First-principles data

Ru(0001), with a quarter layer of O in hcp hollows (2×2), C atom (bonded to 3 H and N; C-N 1.40 Å; one of 3 alike) of intact adsorbed Al(NMe2)3, coverage 0.99 per nm²
functional: r2SCAN ΔSCF on r2SCAN+rVV10 geometries
remark: its lab check passed, but had no case like this
C 1s XPS peak position on a Fermi-referenced binding-energy scale calibrated with one measured line: 285.01 eV